{"formula": "InAlSbAs", "sg": "P3m1", "xc": "GW (G₀W₀@HSE06)", "calculated bandgap energy [eV]": 0.87}